Simulation summary

Formula; Space group; Functional; Volume [Å³/atom]
ordered CsI₀.₅Br₀.₅; P4/mmm; SevenNet-0 (machine-learned potential); 47.4